{"formula": "pair of neutral F and Na atoms in vacuum", "case": "lowest electronic state found, head-on collision, by centre-of-mass energy", "xc": "scalar-relativistic PBE0", "remark": "not checked against measurements", "apsis of the collision at 1 eV [angstrom]": 1.349, "apsis of the collision at 3 eV [angstrom]": 1.295, "apsis of the collision at 10 eV [angstrom]": 1.172, "apsis of the collision at 30 eV [angstrom]": 0.977, "apsis of the collision at 100 eV [angstrom]": 0.673, "apsis of the collision at 300 eV [angstrom]": 0.4777}
{"formula": "indium phosphide (InP)", "case": "nitrogen substitutional on phosphorus (N_P), neutral, 1e20 defects/cm³", "xc": "HSE06 (partly with r2SCAN force constants) + T-matrix and Boltzmann transport", "remark": "the same calculation in r2SCAN missed its lab check", "κ_lat at 300 K with boundary scattering (L = 20 nm) [W m⁻¹ K⁻¹]": 4.25, "κ_lat at 300 K with boundary scattering (L = 100 nm) [W m⁻¹ K⁻¹]": 10.8, "κ_lat at 300 K with boundary scattering (L = 1000 nm) [W m⁻¹ K⁻¹]": 26.3}
{"formula": "gas-phase dissociation AcOnBu⁻ (in loosely held pieces) → nBu + OAc⁻", "case": "parent molecule: butyl acetate", "xc": "ωB97M-V//ωB97X-D3(BJ)", "remark": "not checked against measurements; the ion is at best metastable", "reaction energy for dissociation at 0 K [eV]": 0.38}
{"formula": "(Al_Hf, V_O) defect pair at the 180° domain wall parallel to (100) in the polar orthorhombic Pca2₁ phase of Hf0.5Zr0.5O2", "case": "with the tetragonal pattern reversed and the polar layers in register, cations ordered in planes that alternate along c, charge +1, defect at (0, 0, 0) and (0.25, -0.25, 0.25) of the non-polar parent's cell, 3-fold O site, one defect per 51 Å² of wall", "xc": "r2SCAN+rVV10", "remark": "the defect changes its form as the wall passes", "shortest Al bond length at the most stable site at the domain wall [angstrom]": 1.83, "Bader atomic charge of Al in the minimum-energy configuration at the domain wall [e]": 2.59, "d_min(Al) in the preferred domain [angstrom]": 1.81, "Bader charge of Al in its preferred domain [e]": 2.59}
{"formula": "pristine Cu(111)", "case": "ordered monolayer of the alcohol C4H10O (R-OH → RO* + ½ H2, R = butyl)", "xc": "r2SCAN+rVV10 on rev-vdW-DF2 geometries", "remark": "not checked against measurements; a small difference, which magnifies errors", "reaction energy per additional molecule as coverage goes from 3.64 to 4.55 nm⁻² (negative if favourable) [eV]": -0.5, "reaction energy per additional molecule as coverage goes from 4.55 to 5.21 nm⁻² (negative if favourable) [eV]": -0.2}
{"formula": "amorphous SiO2 with 4.1 OH per nm²", "case": "reaction C6H12BO3* + H* → C6H13BO3 at a full inhibitor layer of pinacolborane (bound by HBpin + H* → BC6H12O2* + H2; 2.8 per nm²), 1.45 nm² cell", "xc": "transition-state theory on HSE06-D3(BJ)//r2SCAN+rVV10", "remark": "r2SCAN+rVV10 missed its lab check on layers' densities and losses; one patch of a glass that a learned potential made; the loss may only thin the layer; the reference surface relaxed to a lower form; the slab has a lower form", "log10(net TOF / s⁻¹) at 150 °C, without competing reactions": -8.4, "log10(net TOF / s⁻¹) at 250 °C, without competing reactions": -4.4, "log10(net TOF / s⁻¹) at 350 °C, without competing reactions": -1.7, "log10(net TOF / s⁻¹) at 450 °C, without competing reactions": 0.2}
{"formula": "bare Rh(111)", "case": "ordered monolayer of the thiol C18H38S (R-SH → RS* + ½ H2, R = octadecyl), 5.36 molecules per nm², 1 per cell", "xc": "BEEF-vdW on rev-vdW-DF2 geometries", "remark": "not checked against measurements", "energy change per molecule on reaction of the gas with the uncoated surface (negative if energy is released) [eV]": -2.75, "work function of the bare surface [eV]": 5.37}
{"formula": "O-site vacancy in 1:5 In:Zn amorphous oxide (cation atomic ratio)", "case": "150-atom sample no. 2", "xc": "HSE06 (relaxed in HSE06) + transition-state theory with r2SCAN prefactors", "remark": "a learned potential made the glass; not checked against measurements; a lower path may be missing", "activation energy of the defect diffusion coefficient, charge +2, 100–400 °C [eV]": 1.77, "log10 of the Arrhenius prefactor of the diffusivity in cm²/s for charge +2 between 100 and 400 °C": -0.3}
{"formula": "an isolated pair of neutral N and Na atoms", "case": "lowest electronic state found", "xc": "scalar-relativistic r2SCAN", "relative energy E_rel of the second-lowest vs. the lowest electronic configuration found at 0.2 Å [eV]": 0.56, "relative energy E_rel of the second-lowest vs. the lowest electronic configuration found at 0.25 Å [eV]": 0.45, "relative energy E_rel of the second-lowest vs. the lowest electronic configuration found at 0.3 Å [eV]": 0.50, "relative energy E_rel of the second-lowest vs. the lowest electronic configuration found at 0.35 Å [eV]": 0.52, "relative energy E_rel of the second-lowest vs. the lowest electronic configuration found at 0.4 Å [eV]": 0.36, "relative energy E_rel of the second-lowest vs. the lowest electronic configuration found at 0.45 Å [eV]": 0.17}
{"formula": "gaseous SiCl2(O2CH)", "case": "name: dichloro(formato)silicon", "xc": "ωB97M-V//ωB97X-D3(BJ)", "remark": "not checked against measurements", "AIE [eV]": 6.56}
{"formula": "Zr-doped InGaZnO4 (R3m, 25% of Ga sites substituted, 3.1×10²¹ cm⁻³)", "case": "crystal with Ga and Zn in separate layers, periodic array of neutral dopants, at the undoped r2SCAN lattice, no spin-orbit coupling", "xc": "r2SCAN meta-GGA", "remark": "not checked against measurements", "no. of mobile electrons per dopant atom": 1}
{"formula": "Si(111), with one CH3 on each top Si atom", "case": "recoil ejection of Si from the surface, kick along the outward normal to the Si atom, which has 4 Si-Si bonds to the surface and lies 3.09 Å below the highest atom, 1.15 nm² cell at 0 K", "xc": "r2SCAN+rVV10 on r2SCAN geometries", "remark": "the same calculation in r2SCAN missed its lab check on differences between elements' cohesive energies", "rigid dissociation energy for loss of neutral Si (no atoms relaxed) [eV]": 9.38}
{"formula": "bare Ru(0001) surface", "case": "reaction RuO4 → RuO3* + O* at a full inhibitor layer of butanal (bound by butanal → C4H7O* + ½ H2; 3.8 per nm²), 1.57 nm² cell", "xc": "r2SCAN+rVV10", "remark": "the inhibitors move aside, over an unknown barrier", "Bader partial charge on the reacting O atom in the transition-state structure [e]": -0.94}
{"formula": "tricarbonyl(1,3-cyclohexadiene)ruthenium adsorbed on Si0.5Ge0.5(100)-(2×1), with one H on each dimer atom", "case": "coverage 0.82 per nm², intact", "xc": "RPBE-D3//r2SCAN+rVV10", "remark": "not checked against measurements; one random arrangement of the alloy", "electronic adsorption energy ΔE_ads, exothermic negative [eV]": -0.46}
{"formula": "pair of neutral Li and Cs atoms in vacuum", "case": "lowest electronic state found", "xc": "scalar-relativistic r2SCAN", "highest occupied molecular orbital (HOMO) energy at r = 0.35 Å [eV]": -2.16, "highest occupied molecular orbital (HOMO) energy at r = 0.4 Å [eV]": -1.64, "highest occupied molecular orbital (HOMO) energy at r = 0.45 Å [eV]": -2.92, "highest occupied molecular orbital (HOMO) energy at r = 0.5 Å [eV]": -2.81, "highest occupied molecular orbital (HOMO) energy at r = 0.6 Å [eV]": -2.59, "highest occupied molecular orbital (HOMO) energy at r = 0.7 Å [eV]": -2.32}
{"formula": "clean TiN(100) vs. amorphous Si3N4 (4.3 NH2/nm², 4.3 NH/nm²)", "case": "initial uptake of tricarbonyl(trimethylenemethane)ruthenium after the inhibitor 3-hexyne (100 Pa; a full layer wherever it stays), precursor at 10 Pa", "xc": "transition-state theory on optB88-vdW//r2SCAN+rVV10 (no better than guessing on published processes)", "remark": "r2SCAN+rVV10 missed its lab check on sticking probabilities; first steps on ideal surfaces, not a film's selectivity; one patch of a glass that a learned potential made; the limits are for a further step that takes 1 s or no time; the slab has a lower form; this approach missed its lab check on selectivity; uptake on TiN(100) is rough", "lower limit of the base-10 logarithm of the rate of uptake on TiN(100) relative to that on Si3N4 at 150 °C": -15.3, "lower limit of the base-10 logarithm of the rate of uptake on TiN(100) relative to that on Si3N4 at 250 °C": -14.9, "lower limit of the base-10 logarithm of the rate of uptake on TiN(100) relative to that on Si3N4 at 350 °C": -14.6, "upper end of the estimated range of log10 of the TiN(100)-to-Si3N4 uptake rate ratio at 150 °C": -7.8, "upper end of the estimated range of log10 of the TiN(100)-to-Si3N4 uptake rate ratio at 250 °C": -5.3, "upper end of the estimated range of log10 of the TiN(100)-to-Si3N4 uptake rate ratio at 350 °C": -4.8}
{"formula": "wurtzite GaN with Mg on 12.5% of the cation sites and compensating vacancies on 4.17% of the N sites", "case": "stress-free, one quasi-random Ga42Mg6N46 cell", "xc": "r2SCAN meta-GGA", "remark": "the same calculation in r2SCAN+rVV10 missed its lab check", "electronic dielectric constant in the basal plane": 5.73, "out-of-plane optical dielectric constant (parallel to c)": 5.84}
{"formula": "cubic rocksalt (B1) AlN with 50% indium substitution on the cation sublattice", "case": "stress-free, one quasi-random Al24In24N48 cell", "xc": "r2SCAN+rVV10", "remark": "this method missed its lab check", "relative energy with respect to the wurtzite phase [meV per formula unit]": 521.4}
{"formula": "single rhodium adatom on the bare NiSi(010) surface indexed in the Pnma setting with b as the smallest lattice parameter", "xc": "transition-state theory on rev-vdW-DF2 with r2SCAN+rVV10's prefactor", "remark": "the same calculation in r2SCAN+rVV10 missed its lab check on barriers; the thin slab distorts; the surface is metastable, as it has a lower form", "hopping rate per path in the second easiest direction at 25 °C [s⁻¹]": 8.3e-35, "hopping rate per path in the second easiest direction at 100 °C [s⁻¹]": 2.2e-25, "hopping rate per path in the second easiest direction at 250 °C [s⁻¹]": 1.3e-14, "hopping rate per path in the second easiest direction at 400 °C [s⁻¹]": 1.2e-08}
{"formula": "OH-terminated amorphous HfO2 (6.7 OH nm⁻²)", "case": "reaction [C2H3O2]* + Hf(NEtMe)4 → NEtMe* + [C2H3O2]Hf(NEtMe)3* (Hf(NEtMe)4 = tetrakis(ethylmethylamido)hafnium) at a full inhibitor layer of acetic acid (bound by AcOH + OH* → C2H3O2* + H2O; 6.7 per nm²), less one molecule per cell,, 1.19 nm² cell", "xc": "r2SCAN+rVV10", "remark": "not checked against measurements; an unconfirmed saddle; crowded by its periodic images; one patch of a glass that a learned potential made", "activation barrier from the adsorbed state [eV]": 1.85}
{"formula": "amorphous In-Ga-Zn oxide (In:Ga:Zn = 3:2:1)", "case": "O atom (bonded to 3 In and 1 Zn; 3.04 Å from the defect) at interstitial H (charge +1; as a hydroxyl; nearest metals In at 2.4 Å, In at 2.6 Å, Ga at 2.6 Å, Ga at 2.6 Å and Zn at 2.7 Å)", "xc": "r2SCAN meta-GGA", "remark": "such values missed their lab check; a learned potential made the glass", "C_Q(¹⁷O) [MHz]": 1.85, "EFG asymmetry parameter η": 0.64}
{"formula": "monoclinic Hf0.5Zr0.5O2, space group P21/c, doped with lanthanum (6.25% of cation sites) and containing 1.56% compensating oxygen vacancies", "case": "clamped to the polar phase's (001) plane at +1% biaxial strain, in its own lowest orientation, one quasi-random Hf15Zr15La2O63 cell", "xc": "HSE06 on r2SCAN+rVV10 geometries", "remark": "not checked against measurements", "highest occupied energy level vs. that of the ferroelectric Pca2_1 film, aligned on the anions [eV]": -0.04, "conduction band edge relative to that of the polar Pca21 film, with levels aligned at the anions [eV]": 0.05}
{"formula": "XeF2 adsorbed on 4H-SiC(0001), with one H on each top Si atom", "case": "coverage 1.02 per nm², intact", "xc": "RPBE-D3//r2SCAN+rVV10", "remark": "not checked against measurements; at best metastable, as a reacted form is lower in r2SCAN+rVV10", "electronic adsorption energy ΔE_ads, exothermic negative [eV]": -0.19}
{"formula": "perovskite-phase SrSnO3", "case": "stress-free, space group Pnma, pseudocubic axes a ≤ b ≤ c, single domain at 0 K and fixed strain", "xc": "r2SCAN+rVV10 with PBEsol's Born charges and ε∞", "static relative permittivity ε_r (lowest principal value)": 14.7, "second-largest eigenvalue of the total (electronic + ionic) dielectric tensor": 16.3, "largest principal zero-frequency dielectric constant": 17.1}